A surface Si atom (bonded to 4 Ni and Si, and to Mo of the adsorbate; 0.2 Å above the adsorbate-free surface's top heavy atom) beside reacted MoOCl4 (split into Cl3MoO (on Ni and Si) and Cl (on Si)) on bare NiSi(010), in the setting Pnma, whose b is the shortest axis (coverage 0.89 per nm²) was studied in PBEsol ΔSCF on r2SCAN+rVV10 geometries (remark: its lab check passed, but had no case like this; the thin slab distorts; the surface is metastable, as it has a lower form; other products may be lower), where its Fermi-referenced Si 2p3/2 XPS binding energy calibrated to a single measured peak equals 99.02 eV and its ΔBE(Si 2p3/2) vs. the substrate peak equals -0.75 eV.

The reaction Si-O + H2O → Si-OH + H-O of one molecule with one Si-O bond in amorphous SiOCN with 11% H (modelled as Si40O40N18C10H14) (at one 1.62 Å bond picked as typical, with the attacked Si bonded to 3 O and 1 N, and the leaving O to 2 Si at an angle of 120° to the bond, at the transition state) was studied in r2SCAN+rVV10 (remark: the glass is a bond-switching model; the attacked bond doesn't fully break), where its Bader atomic charge Q of the attacked silicon centre equals 3.22 e, its Bader charge q(O) of the leaving atom equals -1.57 e, its q_Bader(O of the molecule) equals -1.35 e and its AIM charge on the hydrogen atom being transferred equals 0.67 e.

Within r2SCAN+rVV10, an isolated slab with 6 metal-atom layers built from bulk P42/nmc Hf0.5Zr0.5O2 in the (110) orientation (indexed on a 3.6 × 3.6 × 5.2 Å cell, Hf and Zr in alternate planes, in-plane lattice relaxed, with areas as cut, bare) (remark: not checked against measurements) is found to have a cation sublattice layer spacing L1–L2 (L1 at the surface, both faces averaged) of 2.617 angstrom, a cation sublattice layer spacing L2–L3 (L1 at the surface, both faces averaged) of 2.572 angstrom and a cation sublattice layer spacing L3–L4 (L1 at the surface, both faces averaged) of 2.561 angstrom.

the reaction Mo(N(CH3)2)2* → Mo(CH3NCH2)(N(CH3)2)* + H* on Mo/N-terminated β-Mo2N(001) was studied in RPBE//rev-vdW-DF2 (remark: this method puts whole depositions too far uphill), where its ΔE_rxn (species adsorbed separately) equals -0.21 eV.

Within RPBE on r2SCAN geometries, Ta-site Sn in amorphous Ru37Ta37N26 (averaged over sites) (remark: not checked against measurements; a learned potential made the glass; some hops differ from the host atom's; only 1 site gave a value; sites were chosen for an easy hop of the host's atom) is found to have a binding energy of the solute–V_Ta pair at neighbouring sites (positive = bound) of 0.28 eV and an excess activation energy of vacancy-mediated hopping over Ta's own (hop barrier difference less vacancy binding) of -0.95 eV.

The reaction Ru(tmm)(CO)3 → Ru(tmm)(CO)2* + CO* (Ru(tmm)(CO)3 = tricarbonyl(trimethylenemethane)ruthenium) at a full inhibitor layer of HCOOH (bound by HCOOH → CHO2* + ½ H2; 5.6 per nm²) on clean TiN(100) surface (lateral cell area: 1.78 nm²) was studied in optB88-vdW//r2SCAN+rVV10 (remark: not checked against measurements; a product has no bond to the surface, and might desorb), where its energy change of reaction from isolated reactants to adsorbed products equals 1.08 eV.

Within r2SCAN+rVV10, a Si dangling bond (backed by two Si and one Ge, a model of the Pb1 centre) near the interface of SiO2 on Si0.75Ge0.25(001) strained to Si (1.0 Å into the Si0.75Ge0.25 from interface 1, total charge 0, reaction: Si• + HF → Si-F + H) (remark: one path at one site in one model; a route with other bond changes is lower; an end point may not be fully relaxed; more than one step, with one saddle converged; not checked against measurements) is found to have an energy at the top of the minimum-energy path relative to the unreacted neutral dangling bond and isolated HF of 1.37 eV.

Within r2SCAN meta-GGA, polar Pca2₁ ZrO2 containing Er on 6.25% of cation sites together with compensating O-site vacancies on 1.56% of O sites (zero stress, single Zr30Er2O63 SQS, single domain, axis 1 ∥ long axis, axis 3 ∥ P (fluorite reference)) (remark: not checked against measurements) is found to have a piezoelectric tensor component e33 of -1.29 C m⁻², a piezoelectric tensor component e31 of -1.50 C m⁻², a piezoelectric tensor component e32 of -1.74 C m⁻², a piezoelectric tensor component e15 of -0.22 C m⁻² and a piezoelectric tensor component e24 of 0.71 C m⁻².

Within PBEsol on r2SCAN geometries, a recoiling O atom in HfO2 (monoclinic baddeleyite structure, axes a < b < c, β = 99°, bonded to 4 Hf, 192-atom cell at 0 K, kicked about 3° off the line of one of its bonds, towards that neighbour, 3° from pointing at a bonded neighbour, 53° from the c axis, on a line that passes 0.1 Å from the Hf atom 2.1 Å ahead, one trajectory after a recoil of 35.7 eV) (remark: not checked against measurements; the pseudopotentials are a few % off in the closest collision) is found to have a maximum potential energy along the trajectory relative to the perfect crystal of 32.27 eV.

Within HSE06-D3(BJ)//r2SCAN+rVV10, the reaction O-SiMe2(NMe2)* + O3 → O-SiMe2(NMeCH2-OOOH)* (oxidant's insertion; following O-H* + SiMe2(NMe2)2 → O-SiMe2(NMe2)* + HNMe2; the grafted Si is bonded to one O of the surface) on OH-terminated α-cristobalite SiO2(101), 4.9 single SiOH/nm² (1.63 nm² slab cell) (remark: not checked against measurements) is found to have an energy change on going from the separated reactants to the product of -2.12 eV and an energy of the product at the best site found, relative to the separated reactants of -2.52 eV.

Within r2SCAN molecular dynamics, one impact of a neutral 4 eV Xe atom on bare Pt(111) surface (45° off-normal incidence, aimed along a line 1.63 Å from one top-layer Pt atom and 1.95 Å from another, substrate temperature 0 K, depths relative to the highest substrate atom, negative above it) (remark: one trajectory, not a mean) is found to have a kinetic energy of the substrate at t = 1.3 fs of 0.00 eV, a kinetic energy of the substrate at t = 27.2 fs of 0.00 eV, a kinetic energy of the substrate at t = 53.7 fs of 0.00 eV, a kinetic energy of the substrate at t = 80.1 fs of 0.00 eV, a kinetic energy of the substrate at t = 107 fs of 0.01 eV and a kinetic energy of the substrate at t = 135.9 fs of 0.07 eV.

Within ωB97M-V//ωB97X-D3(BJ), gaseous SnMe3Ph (name: trimethyl(phenyl)tin) is found to have an energy change of the cation on relaxation from the neutral geometry of -0.36 eV.

Within optB88-vdW//rev-vdW-DF2, the reaction acac* → CH3C(O)CC(CH3)O* + H* on Mo(110) (acac: acetylacetonate) (remark: not checked against measurements) is found to have a ΔE_rxn (species adsorbed separately) of -0.47 eV.

Within rev-vdW-DF2, adsorbed AlH3(N(CH3)3) on Ir(111) is found to have a nearest-neighbour Al_ads–Ir_surf distance of 2.39 angstrom, a nearest-neighbour H_ads–Ir_surf distance of 1.64 angstrom, a d(Al–N) in the adsorbate of 1.98 angstrom, a d(C–N) in the adsorbate of 1.49 angstrom and a maximum Al–H bond distance in the adsorbate of 2.01 angstrom.

polar Pca2₁ Hf0.5Zr0.5O2 containing Y on 6.25% of cation sites together with compensating O-site vacancies on 1.56% of O sites (Hf15Zr15Y2O63 SQS supercell, one configuration, matched to the polar phase's (111) plane at 0% biaxial strain, own lowest-energy orientation) was studied in HSE06 on r2SCAN+rVV10 geometries (remark: not checked against measurements), where its E_HOMO − E_HOMO(polar Pca2_1 film), anion-aligned equals 0.00 eV and its ΔE_CBM vs polar Pca21 film (anion alignment) equals 0.00 eV.

Within HISS, an extra hydrogen atom in an interstitial position near the SiO2/SiC(1-100) boundary (4H polytype) (2.0 Å into the 4H-SiC from interface 1, bonded to 1 C + 1 Si at charge +1, bonded to 1 C at charge -1, Fermi level at the VBM of 4H-SiC, against H2 molecules) (remark: one site in one model; not checked against measurements) is found to have a formation energy, charge state +1 of 0.08 eV, a formation energy, charge state 0 of 2.32 eV and a formation energy, charge state -1 of 4.23 eV.

Within r2SCAN meta-GGA, Sn-on-Ga substitutional defect near the amorphous HfO2/amorphous InGa3Zn2O8 heterointerface (2.6 Å deep in a-InGa3Zn2O8, measured from interface 1) (remark: one site in one model; shallow levels aren't counted) is found to have a stable defect charge from VBM to CBM of amorphous InGa3Zn2O8 of 1 e.

Within rev-vdW-DF2//r2SCAN+rVV10, Me2S adsorbed on hydroxylated α-Al2O3(0001), with 15.3 bridging OH per nm² (molecular adsorbate, areal density 0.73 nm⁻²) (remark: not checked against measurements) is found to have an adsorption energy, defined as E(adsorbate/surface) − E(surface) − E(free adsorbate) of -0.48 eV.

Within RPBE//r2SCAN+rVV10, the removal of one surface atom as WCl(g) on Cl-covered W(110) at a coverage of 10.6 Cl atoms/nm², starting from the clean surface (lateral cell area of 0.85 nm²) (remark: not checked against measurements; an upper bound) is found to have a ΔE_removal at the most favorable site found, with any ligands drawn from the surface of 6.86 eV.

Y2Ni2Sn (Immm) (crystal structure from r²SCAN, cell edges a, b, c in order of increasing length) was studied in LAK + Boltzmann transport with a constant mean free path (remark: the same calculation in r2SCAN missed its lab check; a component's sign depends on the scattering that is assumed), where its ordinary low-field Hall coefficient R_H for B ∥ a at 295 K (negative for electrons) equals -2.08 ×10⁻¹⁰ m³/C, its initial slope dρ_H/dB of the ordinary Hall resistivity for B ∥ b at 295 K (negative if electron-like) equals -2.47 ×10⁻¹⁰ m³/C, its low-field ordinary R_H (295 K, H ∥ c) equals 1.07 ×10⁻¹⁰ m³/C and its ordinary Hall coefficient R_0 in the weak-field limit at 295 K, averaged over directions (negative for electron-like carriers) equals -1.16 ×10⁻¹⁰ m³/C.

Within LAK on r2SCAN geometries, an In atom (bonded to 6 O; to 5 O without the defect; 2.95 Å from the defect) at interstitial H (charge -1; as a hydroxyl; nearest metals Zn at 2.5 Å, In at 2.6 Å, In at 2.7 Å, Zn at 2.8 Å and In at 2.8 Å) in amorphous indium-zinc oxide (1:1 In:Zn) (remark: such values missed their lab check, which had only other elements; a learned potential made the glass; it may ionize in a larger cell; metals trap two of the electrons, and in HSE06 such forms are almost never as stable as charge +1; includes a lasting rearrangement of the glass) is found to have a ¹¹⁵In quadrupolar coupling constant C_Q of -273 MHz.

the reaction Ti(N(CH3)2)4* → Ti(CH3NCH2)(N(CH3)2)3* + H* on Si-terminated C54-TiSi2(111) precovered with 17.6 Ti per nm² (1.82 nm² cell) was studied in harmonic transition-state theory on RPBE//rev-vdW-DF2 (remark: the barrier may be too high, as the path starts above the reactants' lowest state; the program warned about an electronic state; may be too fast, as any rise to the separated fragments isn't counted), where its common logarithm of the reaction probability per molecule striking the surface from the gas at 300 °C equals -11.3.

Interstitial Al in Ge4Se3S (P-1) (an ordered alloy, with the pure elements as reservoirs) was studied in rev-vdW-DF2 with HSE06 band edges (remark: a lower state may be missing; not checked against measurements), where its E_form (E_F at midgap) equals 0.69 eV and its energetically most favorable charge state, Fermi level halfway between VBM and CBM equals 1 e.

Within r2SCAN+rVV10, Ir_Pd substitutional impurity in unsupported 2D penta-PdSe2 is found to have a ground-state charge for electron chemical potential at midgap of 0.00 e.

Sulfur on a ruthenium site at an I1-type (0001) stacking fault in Ru (P63/mmc) was studied in r2SCAN meta-GGA (remark: not checked against measurements; a lower structure may be missing), where its E_seg at the site nearest the fault plane, negative for binding equals -0.398 eV.

Within PBEsol ΔSCF on r2SCAN geometries, Sb on B's site in cubic BAs (F-43m) (charge 0, atom: Sb with 4 As at 2.51 to 2.66 Å, part of the defect) (remark: such values missed their lab check, which had only other elements) is found to have a Sb 3d core-level binding energy shift relative to substitutional Sb on the B site in charge state +2 of -1.76 eV.

gaseous Zn(ptac)2(CH4O)2 (CH4O has SMILES CO) (from the crystal with space group P-1, 1 formula unit per primitive cell) was studied in rev-vdW-DF2, where its dipole moment magnitude equals 0.51 D and its average Zn–O bond length equals 2.107 angstrom.

Within optB88-vdW on rev-vdW-DF2 geometries, an ordered monolayer of the thiol C12H26S (R-SH → RS* + ½ H2, R = dodecyl) on pristine Cu(111) (1-molecule cell, 4.55 molecules/nm²) (remark: not checked against measurements; noisy by about 0.05 eV) is found to have a bare-substrate work function of 5.09 eV.

The etch step (*Si)(*SiH)2SiH + NH3(g) → (*SiH)2SiH(NH2) + *SiH (NH3 breaking the Si-Si back bond) on Si(110) surface with each topmost Si atom bonded to one H atom (periodic slab with a lateral area of 1.25 nm²) was studied in r2SCAN+rVV10 (remark: its k-points omit Γ, so the gap may be too wide), where its position of the slab's highest filled level prior to reaction, with the vacuum level set to zero equals -5.31 eV and its position of the slab's lowest empty level prior to reaction, with the vacuum level set to zero equals -3.23 eV.

Within r2SCAN+rVV10, layered hexagonal (held flat) ZnO with Li on 8.33% of the cation sites and In on 8.33% of the cation sites (stress-free, one quasi-random Zn40Li4In4O48 cell) (remark: not checked against measurements) is found to have an a-axis lattice constant of 3.434 angstrom and a lattice parameter c of 4.468 angstrom.

the TS for H penetration into the Al/Sc-terminated Al3Sc(111) surface (H coverage 1.1 atoms/nm², between the most stable subsurface sites at depths of up to 2.15 Å and 2.15–4.3 Å) was studied in rev-vdW-DF2, where its vertical position of H above the clean surface's outermost atoms equals -2.71 angstrom, its r(H–nearest Al) equals 1.77 angstrom, its r(H–nearest Sc) equals 1.96 angstrom and its atoms-in-molecules (AIM) charge of hydrogen equals -0.97 e.

Within scalar-relativistic LDA, an isolated pair of neutral Be and Ba atoms (lowest electronic state found, head-on collision, by centre-of-mass energy) (remark: not checked against measurements) is found to have a minimum internuclear distance at a collision energy of 1000 eV of 0.3835 angstrom and a minimum internuclear distance at a collision energy of 3000 eV of 0.2383 angstrom.